A two-dimensional structure of ZrTiSn₂S₈ (space group P2, No. 3) (1 layer) was studied in PBE+D3(BJ), where its E_vac − E_VBM equals 6.6 eV.
Within DFT-PBEsol, the Ba₃GaN₃ (0001) surface (space group P6₃/m, No. 176) (5.7 Å film) is found to have a surface energy γ of 0.4 J/m².
Within DFT-PBEsol, the Sb_Sn defect (next to 4 Si) in SnGeSi (space group P3m1, No. 156) (1 in 8) is found to have a N(E) within ~0.4 eV of EF of 0.209 states/eV per atom.
Within SevenNet-l3i5 (machine-learned potential), the In₃PAsSb (112̄0) surface (space group P3m1, No. 156) (4.4 Å film) is found to have a surface energy γ of 0.3 J/m².
Bi2O2Se (space group I4/mmm) was studied in HSE06@PBE, where its theoretical largest gap near EF equals 1.059 eV and its theoretical highest occupied to lowest unoccupied eigenvalue gap equals 1.059 eV.
Within DFT-PBEsol, CoGe (space group Pm3̄m, No. 221) is found to have a volume of 12 Å3/atom.
Within RPBE, CsKS (space group F4̄3m, No. 216) is found to have a heat of formation of -1.2 eV atom⁻¹.
Within hybrid DFT (HSE06), rock-salt PbSe (space group Fm-3m) is found to have a theoretical largest gap near EF of 0.864 eV and a theoretical highest occupied to lowest unoccupied eigenvalue gap of 0.864 eV. In the lab, it shows a band gap of 0.26 eV (halite, 298 K).